formula  system  functional  remark  C 1s BE (vs. E$_{vac}$ of the adsorbate-free surface, one-point calibration to experiment) [eV]
amorphous SiO2 with 4.1 OH per nm²  C atom (in a molecule with no bond to the surface; bonded to 2 H, O and C; C-O 1.44 Å, C-C 1.51 Å) of intact adsorbed (3-aminopropyl)triethoxysilane, coverage 0.69 per nm²  HSE06 ΔSCF on r2SCAN+rVV10 geometries  its lab check passed, but had no case like this; one small patch, and a learned potential made the glass; the surface is metastable, as it has a lower form  291.95